First-principles data

When cubic ZrH2 (r2SCAN-optimized geometry) is calculated with r2SCAN + Boltzmann transport with a constant relaxation time (remark: this method missed its lab check on Hall coefficients for a constant mean free path; the lattice has imaginary phonons at 295 K in one or more functionals), the ordinary low-field Hall coefficient R_H at 295 K (negative for electrons) is -1.30 ×10⁻¹⁰ m³/C.

We ran r2SCAN + spin-orbit coupling + Boltzmann transport with a constant mean free path on BaSb3 in C2/m (crystal structure from r²SCAN, lattice constants ordered c < b < a) (remark: the same calculation in r2SCAN missed its lab check; without dispersion, so weakly bound layers or chains may lie too far apart; the mean Hall coefficient's sign depends on the scattering that is assumed; so anisotropic that a polycrystal's value can lie far from the mean) and found that its direction-averaged ordinary low-field Hall coefficient R_H at 295 K (negative for electrons) is -17.3 ×10⁻¹⁰ m³/C.

When Nb2Te3 in C2/m (r2SCAN structure, axes b < c < a) is calculated with PBEsol + Boltzmann transport with a constant mean free path (remark: the same calculation in r2SCAN missed its lab check; without dispersion, so weakly bound layers or chains may lie too far apart; the mean Hall coefficient's sign depends on the scattering that is assumed; so anisotropic that a polycrystal's value can lie far from the mean), the direction-averaged ordinary low-field Hall coefficient R_H at 295 K (negative for electrons) is 4.30 ×10⁻¹⁰ m³/C.

When LuAgSi in P-62m (r2SCAN-optimized geometry) is calculated with LAK + Boltzmann transport with a constant relaxation time (remark: the same calculation in r2SCAN missed its lab check on Hall coefficients for a constant mean free path; so anisotropic that a polycrystal's value can lie far from the mean), the ordinary Hall coefficient R_0 at 295 K in a weak field parallel to a (negative for electron-like carriers) is -45.7 ×10⁻¹⁰ m³/C, the weak-field ordinary Hall constant at 295 K for a c-axis field (positive if hole-like) is 62.8 ×10⁻¹⁰ m³/C and the direction-averaged ordinary low-field Hall coefficient R_H at 295 K (negative for electrons) is -9.57 ×10⁻¹⁰ m³/C.

When half-Heusler MgCuBi in F-43m (r2SCAN structure) is calculated with PBEsol + Boltzmann transport with a constant mean free path (remark: the same calculation in r2SCAN missed its lab check), the ordinary low-field Hall coefficient R_H at 295 K (negative for electrons) is 1.07 ×10⁻¹⁰ m³/C.

When theta-CuAl2 in I4/mcm (r2SCAN structure) is calculated with r2SCAN + Boltzmann transport with a constant mean free path (remark: this method missed its lab check; a component's sign depends on the scattering that is assumed; the bands' parts of the mean Hall coefficient nearly cancel, so unequal scattering could change even its sign), the ordinary Hall coefficient R_0 at 295 K in a weak field parallel to a (negative for electron-like carriers) is 0.856 ×10⁻¹⁰ m³/C, the weak-field ordinary Hall constant at 295 K for a c-axis field (positive if hole-like) is 0.087 ×10⁻¹⁰ m³/C and the direction-averaged ordinary low-field Hall coefficient R_H at 295 K (negative for electrons) is 0.600 ×10⁻¹⁰ m³/C.

When L12 ZrIr3 (r2SCAN-optimized geometry) is calculated with LAK + Boltzmann transport with a constant relaxation time (remark: the same calculation in r2SCAN missed its lab check on Hall coefficients for a constant mean free path), the ordinary low-field Hall coefficient R_H at 295 K (negative for electrons) is 2.47 ×10⁻¹⁰ m³/C.

When hexagonal RhB (r2SCAN-optimized geometry) is calculated with HSE06 + Boltzmann transport with a constant relaxation time (remark: the same calculation in r2SCAN missed its lab check on Hall coefficients for a constant mean free path; a component's sign depends on the scattering that is assumed), the ordinary Hall coefficient R_0 at 295 K in a weak field parallel to a (negative for electron-like carriers) is 3.89 ×10⁻¹⁰ m³/C, the weak-field ordinary Hall constant at 295 K for a c-axis field (positive if hole-like) is 0.663 ×10⁻¹⁰ m³/C and the direction-averaged ordinary low-field Hall coefficient R_H at 295 K (negative for electrons) is 2.81 ×10⁻¹⁰ m³/C.

When Ca2AgSi3 in Fmmm (r2SCAN-optimized geometry with lattice parameters a < b < c) is calculated with r2SCAN + Boltzmann transport with a constant mean free path (remark: this method missed its lab check; the mean Hall coefficient's sign depends on the scattering that is assumed; the bands' parts of the mean Hall coefficient nearly cancel, so unequal scattering could change even its sign; so anisotropic that a polycrystal's value can lie far from the mean), the ordinary Hall coefficient R_0 at 295 K in a weak field parallel to a (negative for electron-like carriers) is -1.85 ×10⁻¹⁰ m³/C, the ordinary R_H (B ∥ b, B → 0, 295 K) is -16.5 ×10⁻¹⁰ m³/C, the weak-field ordinary Hall constant at 295 K for a c-axis field (positive if hole-like) is 13.3 ×10⁻¹⁰ m³/C and the direction-averaged ordinary low-field Hall coefficient R_H at 295 K (negative for electrons) is -1.67 ×10⁻¹⁰ m³/C.

When YPdPb in P-62m (r2SCAN structure) is calculated with PBEsol + Boltzmann transport with a constant mean free path (remark: the same calculation in r2SCAN missed its lab check; so anisotropic that a polycrystal's value can lie far from the mean), the ordinary Hall coefficient R_0 at 295 K in a weak field parallel to a (negative for electron-like carriers) is -0.255 ×10⁻¹⁰ m³/C, the weak-field ordinary Hall constant at 295 K for a c-axis field (positive if hole-like) is 25.2 ×10⁻¹⁰ m³/C and the direction-averaged ordinary low-field Hall coefficient R_H at 295 K (negative for electrons) is 8.23 ×10⁻¹⁰ m³/C.

We ran HSE06 + Boltzmann transport with a constant mean free path on 1T-RhTe2 in P-3m1 (r2SCAN-optimized geometry) (remark: the same calculation in r2SCAN missed its lab check; without dispersion, so weakly bound layers or chains may lie too far apart) and found that its ordinary Hall coefficient R_0 at 295 K in a weak field parallel to a (negative for electron-like carriers) is 1.67 ×10⁻¹⁰ m³/C, its weak-field ordinary Hall constant at 295 K for a c-axis field (positive if hole-like) is 4.11 ×10⁻¹⁰ m³/C and its direction-averaged ordinary low-field Hall coefficient R_H at 295 K (negative for electrons) is 2.48 ×10⁻¹⁰ m³/C.

When ZrNiAl-type LaPtSn (r2SCAN-optimized geometry) is calculated with HSE06 + Boltzmann transport with a constant mean free path (remark: the same calculation in r2SCAN missed its lab check; the mean Hall coefficient's sign depends on the scattering that is assumed; so anisotropic that a polycrystal's value can lie far from the mean), the ordinary Hall coefficient R_0 at 295 K in a weak field parallel to a (negative for electron-like carriers) is -2.46 ×10⁻¹⁰ m³/C, the weak-field ordinary Hall constant at 295 K for a c-axis field (positive if hole-like) is -5.86 ×10⁻¹⁰ m³/C and the direction-averaged ordinary low-field Hall coefficient R_H at 295 K (negative for electrons) is -3.59 ×10⁻¹⁰ m³/C.

We ran r2SCAN + Boltzmann transport with a constant mean free path on C15 Au2Pb (r2SCAN-optimized geometry) (remark: this method missed its lab check; the bands' parts of the mean Hall coefficient nearly cancel, so unequal scattering could change even its sign) and found that its ordinary low-field Hall coefficient R_H at 295 K (negative for electrons) is -20.4 ×10⁻¹⁰ m³/C.

When Ti2ReB2 in P4/mbm (r2SCAN-optimized geometry) is calculated with r2SCAN + spin-orbit coupling + Boltzmann transport with a constant mean free path (remark: the same calculation in r2SCAN missed its lab check; a component's sign depends on the scattering that is assumed; so anisotropic that a polycrystal's value can lie far from the mean), the ordinary Hall coefficient R_0 at 295 K in a weak field parallel to a (negative for electron-like carriers) is 0.246 ×10⁻¹⁰ m³/C, the weak-field ordinary Hall constant at 295 K for a c-axis field (positive if hole-like) is 5.46 ×10⁻¹⁰ m³/C and the direction-averaged ordinary low-field Hall coefficient R_H at 295 K (negative for electrons) is 1.98 ×10⁻¹⁰ m³/C.

When Li2AuGe in F-43m (r2SCAN-optimized geometry) is calculated with r2SCAN + Boltzmann transport with a constant relaxation time (remark: this method missed its lab check on Hall coefficients for a constant mean free path), the ordinary low-field Hall coefficient R_H at 295 K (negative for electrons) is 1.90 ×10⁻¹⁰ m³/C.

We ran PBEsol + Boltzmann transport with a constant mean free path on BaCu6As2 in P4/mmm (r2SCAN structure) (remark: the same calculation in r2SCAN missed its lab check) and found that its ordinary Hall coefficient R_0 at 295 K in a weak field parallel to a (negative for electron-like carriers) is 4.98 ×10⁻¹⁰ m³/C, its weak-field ordinary Hall constant at 295 K for a c-axis field (positive if hole-like) is -1.64 ×10⁻¹⁰ m³/C and its direction-averaged ordinary low-field Hall coefficient R_H at 295 K (negative for electrons) is 2.77 ×10⁻¹⁰ m³/C.

We ran PBEsol + Boltzmann transport with a constant mean free path on LaRu4B4 in P42/n (r2SCAN-optimized geometry) (remark: the same calculation in r2SCAN missed its lab check) and found that its ordinary Hall coefficient R_0 at 295 K in a weak field parallel to a (negative for electron-like carriers) is 6.03 ×10⁻¹⁰ m³/C, its weak-field ordinary Hall constant at 295 K for a c-axis field (positive if hole-like) is 1.76 ×10⁻¹⁰ m³/C and its direction-averaged ordinary low-field Hall coefficient R_H at 295 K (negative for electrons) is 4.61 ×10⁻¹⁰ m³/C.

We ran r2SCAN + Boltzmann transport with a constant relaxation time on Sc3RuC4 in Immm (r2SCAN-optimized geometry with lattice parameters a < b < c) (remark: this method missed its lab check on Hall coefficients for a constant mean free path; the lattice has imaginary phonons at 295 K in one or more functionals; the mean Hall coefficient's sign depends on the scattering that is assumed; so anisotropic that a polycrystal's value can lie far from the mean) and found that its ordinary Hall coefficient R_0 at 295 K in a weak field parallel to a (negative for electron-like carriers) is 2.20 ×10⁻¹⁰ m³/C, its ordinary R_H (B ∥ b, B → 0, 295 K) is 6.16 ×10⁻¹⁰ m³/C, its weak-field ordinary Hall constant at 295 K for a c-axis field (positive if hole-like) is 1.23 ×10⁻¹⁰ m³/C and its direction-averaged ordinary low-field Hall coefficient R_H at 295 K (negative for electrons) is 3.20 ×10⁻¹⁰ m³/C.

When Ti3AlC2 in P63/mmc (r2SCAN-optimized geometry) is calculated with PBEsol + Boltzmann transport with a constant relaxation time (remark: the same calculation in r2SCAN missed its lab check on Hall coefficients for a constant mean free path; so anisotropic that a polycrystal's value can lie far from the mean), the ordinary Hall coefficient R_0 at 295 K in a weak field parallel to a (negative for electron-like carriers) is 8.39 ×10⁻¹⁰ m³/C, the weak-field ordinary Hall constant at 295 K for a c-axis field (positive if hole-like) is 1.94 ×10⁻¹⁰ m³/C and the direction-averaged ordinary low-field Hall coefficient R_H at 295 K (negative for electrons) is 6.24 ×10⁻¹⁰ m³/C.

We ran PBEsol + Boltzmann transport with a constant relaxation time on LuB2C in Pbam (DFT-r2SCAN optimised structure, c_0 < a_0 < b_0) (remark: the same calculation in r2SCAN missed its lab check on Hall coefficients for a constant mean free path; so anisotropic that a polycrystal's value can lie far from the mean) and found that its ordinary Hall coefficient R_0 at 295 K in a weak field parallel to a (negative for electron-like carriers) is 0.184 ×10⁻¹⁰ m³/C, its ordinary R_H (B ∥ b, B → 0, 295 K) is 2.31 ×10⁻¹⁰ m³/C, its weak-field ordinary Hall constant at 295 K for a c-axis field (positive if hole-like) is 4.30 ×10⁻¹⁰ m³/C and its direction-averaged ordinary low-field Hall coefficient R_H at 295 K (negative for electrons) is 2.27 ×10⁻¹⁰ m³/C.

We ran HSE06 + Boltzmann transport with a constant mean free path on IrBi2 in P21/c (geometry optimized at the r²SCAN level, axis convention b < a < c) (remark: the same calculation in r2SCAN missed its lab check; without dispersion, so weakly bound layers or chains may lie too far apart; its Fermi surface is small, so slight doping could change this greatly; so anisotropic that a polycrystal's value can lie far from the mean) and found that its direction-averaged ordinary low-field Hall coefficient R_H at 295 K (negative for electrons) is 36.2 ×10⁻¹⁰ m³/C.

When Lu2Ni3Si5 in Ibam (DFT-r2SCAN optimised structure, c_0 < a_0 < b_0) is calculated with r2SCAN + Boltzmann transport with a constant mean free path (remark: this method missed its lab check), the ordinary Hall coefficient R_0 at 295 K in a weak field parallel to a (negative for electron-like carriers) is 6.87 ×10⁻¹⁰ m³/C, the ordinary R_H (B ∥ b, B → 0, 295 K) is 8.13 ×10⁻¹⁰ m³/C, the weak-field ordinary Hall constant at 295 K for a c-axis field (positive if hole-like) is 9.76 ×10⁻¹⁰ m³/C and the direction-averaged ordinary low-field Hall coefficient R_H at 295 K (negative for electrons) is 8.25 ×10⁻¹⁰ m³/C.

We ran HSE06 + Boltzmann transport with a constant relaxation time on La3Cu4P4O2 in I4/mmm (r2SCAN structure) (remark: the same calculation in r2SCAN missed its lab check on Hall coefficients for a constant mean free path; a component's sign depends on the scattering that is assumed; may not be converged; so anisotropic that a polycrystal's value can lie far from the mean) and found that its ordinary Hall coefficient R_0 at 295 K in a weak field parallel to a (negative for electron-like carriers) is 5.81 ×10⁻¹⁰ m³/C, its weak-field ordinary Hall constant at 295 K for a c-axis field (positive if hole-like) is -1.43 ×10⁻¹⁰ m³/C and its direction-averaged ordinary low-field Hall coefficient R_H at 295 K (negative for electrons) is 3.40 ×10⁻¹⁰ m³/C.

When La2Rh3Si5 in Ibam (DFT-r2SCAN optimised structure, c_0 < a_0 < b_0) is calculated with PBEsol + Boltzmann transport with a constant mean free path (remark: the same calculation in r2SCAN missed its lab check), the ordinary Hall coefficient R_0 at 295 K in a weak field parallel to a (negative for electron-like carriers) is -5.05 ×10⁻¹⁰ m³/C, the ordinary R_H (B ∥ b, B → 0, 295 K) is -2.13 ×10⁻¹⁰ m³/C, the weak-field ordinary Hall constant at 295 K for a c-axis field (positive if hole-like) is -4.02 ×10⁻¹⁰ m³/C and the direction-averaged ordinary low-field Hall coefficient R_H at 295 K (negative for electrons) is -3.73 ×10⁻¹⁰ m³/C.

When rhombohedral P (r2SCAN-optimized geometry) is calculated with HSE06 + Boltzmann transport with a constant relaxation time (remark: the same calculation in r2SCAN missed its lab check on Hall coefficients for a constant mean free path; without dispersion, so weakly bound layers or chains may lie too far apart; the mean Hall coefficient's sign depends on the scattering that is assumed), the ordinary Hall coefficient R_0 at 295 K in a weak field parallel to a (negative for electron-like carriers) is 34.9 ×10⁻¹⁰ m³/C, the weak-field ordinary Hall constant at 295 K for a c-axis field (positive if hole-like) is 19.6 ×10⁻¹⁰ m³/C and the direction-averaged ordinary low-field Hall coefficient R_H at 295 K (negative for electrons) is 29.8 ×10⁻¹⁰ m³/C.

We ran HSE06 + Boltzmann transport with a constant relaxation time on D022 Al3Ta in I4/mmm (r2SCAN structure) (remark: the same calculation in r2SCAN missed its lab check on Hall coefficients for a constant mean free path; the mean Hall coefficient's sign depends on the scattering that is assumed) and found that its ordinary Hall coefficient R_0 at 295 K in a weak field parallel to a (negative for electron-like carriers) is -55.7 ×10⁻¹⁰ m³/C, its weak-field ordinary Hall constant at 295 K for a c-axis field (positive if hole-like) is 47.9 ×10⁻¹⁰ m³/C and its direction-averaged ordinary low-field Hall coefficient R_H at 295 K (negative for electrons) is -21.2 ×10⁻¹⁰ m³/C.

When Hf2Si in I4/mcm (r2SCAN-optimized geometry) is calculated with r2SCAN + Boltzmann transport with a constant relaxation time (remark: this method missed its lab check on Hall coefficients for a constant mean free path; a component's sign depends on the scattering that is assumed; so anisotropic that a polycrystal's value can lie far from the mean), the ordinary Hall coefficient R_0 at 295 K in a weak field parallel to a (negative for electron-like carriers) is 1.92 ×10⁻¹⁰ m³/C, the weak-field ordinary Hall constant at 295 K for a c-axis field (positive if hole-like) is 23.8 ×10⁻¹⁰ m³/C and the direction-averaged ordinary low-field Hall coefficient R_H at 295 K (negative for electrons) is 9.21 ×10⁻¹⁰ m³/C.

When Hf2CoP in P21/m (axes b < a < c) is calculated with r2SCAN + Boltzmann transport with electron-phonon scattering (remark: this method missed its lab check on Hall coefficients for a constant mean free path), the direction-averaged ordinary low-field Hall coefficient R_H at 295 K (negative for electrons) is 0.492 ×10⁻¹⁰ m³/C and the Hall mobility μ_H limited by electron-phonon scattering (T = 295 K, from orientationally averaged quantities) is 1.1 cm2/V·s.

When RhPb2 in I4/mcm (r2SCAN structure) is calculated with r2SCAN + spin-orbit coupling + Boltzmann transport with a constant relaxation time (remark: the same calculation in r2SCAN missed its lab check on Hall coefficients for a constant mean free path; the mean Hall coefficient's sign depends on the scattering that is assumed), the ordinary Hall coefficient R_0 at 295 K in a weak field parallel to a (negative for electron-like carriers) is 7.62 ×10⁻¹⁰ m³/C, the weak-field ordinary Hall constant at 295 K for a c-axis field (positive if hole-like) is -0.376 ×10⁻¹⁰ m³/C and the direction-averaged ordinary low-field Hall coefficient R_H at 295 K (negative for electrons) is 4.96 ×10⁻¹⁰ m³/C.

When Li2AgSn2 in I41/amd (r2SCAN structure) is calculated with r2SCAN + spin-orbit coupling + Boltzmann transport with a constant mean free path (remark: the same calculation in r2SCAN missed its lab check), the ordinary Hall coefficient R_0 at 295 K in a weak field parallel to a (negative for electron-like carriers) is 8.40 ×10⁻¹⁰ m³/C, the weak-field ordinary Hall constant at 295 K for a c-axis field (positive if hole-like) is 2.94 ×10⁻¹⁰ m³/C and the direction-averaged ordinary low-field Hall coefficient R_H at 295 K (negative for electrons) is 6.58 ×10⁻¹⁰ m³/C.

When α-Ta2C (r2SCAN-optimized geometry) is calculated with r2SCAN + Boltzmann transport with a constant mean free path (remark: this method missed its lab check), the ordinary Hall coefficient R_0 at 295 K in a weak field parallel to a (negative for electron-like carriers) is -14.4 ×10⁻¹⁰ m³/C, the weak-field ordinary Hall constant at 295 K for a c-axis field (positive if hole-like) is -11.8 ×10⁻¹⁰ m³/C and the direction-averaged ordinary low-field Hall coefficient R_H at 295 K (negative for electrons) is -13.5 ×10⁻¹⁰ m³/C.

When CaPd5 in P6/mmm (r2SCAN-optimized geometry) is calculated with HSE06 + Boltzmann transport with a constant mean free path (remark: the same calculation in r2SCAN missed its lab check; the mean Hall coefficient's sign depends on the scattering that is assumed), the ordinary Hall coefficient R_0 at 295 K in a weak field parallel to a (negative for electron-like carriers) is 0.109 ×10⁻¹⁰ m³/C, the weak-field ordinary Hall constant at 295 K for a c-axis field (positive if hole-like) is 1.21 ×10⁻¹⁰ m³/C and the direction-averaged ordinary low-field Hall coefficient R_H at 295 K (negative for electrons) is 0.475 ×10⁻¹⁰ m³/C.